r2SCAN+rVV10//rev-vdW-DF2 predicts that solid Rh(C8H13O3)3 (C8H13O3 has SMILES CC([O-])=CC(=O)OC(C)(C)C) (molecular crystal, space group P21/c, 4 formula units per primitive cell, hypothetical packing copied from the Fe analogue) (remark: the same calculation in rev-vdW-DF2 missed its lab check on differences between like compounds) has a static sublimation energy without vibrational contributions of 167.6 kJ mol⁻¹ and a subl. enthalpy (298 K, ΔE_static − 2RT approximation) of 162.6 kJ mol⁻¹.
rev-vdW-DF2 predicts that the sublimation 1/3 Cu3(C4H2F3N2)3(s) → CuC4F3H2N2(g) (C4H2F3N2 has SMILES FC(F)(F)c1cc[n-]n1) (molecular solid, P21/c, 8 f.u. per primitive cell) (remark: this method missed its lab check on differences between like compounds; this functional's sublimation energies depend on the pseudopotentials) has a static sublimation energy without vibrational contributions of 316.0 kJ mol⁻¹ and a subl. enthalpy (298 K, ΔE_static − 2RT approximation) of 311.1 kJ mol⁻¹.